Simulation summary

TS1 for Ga–P cleavage by H3PO4 in the GaP cluster model Ga(OH)2(H2O)-PH2 in aqueous solution, 6 further explicit waters, etchant at 1 mol/L, a path on which the metal first binds the new group; at this point: Ga-O forms
functional: ωB97M-V/SMD//B3LYP-D4
bond order (Wiberg) of the Ga–P linkage to the departing fragment: 0.98
central Ga atomic charge (IAO): 1.06 e
q_IAO(leaving P): -0.19 e
Wiberg bond index of the forming Ga–O bond: 0.15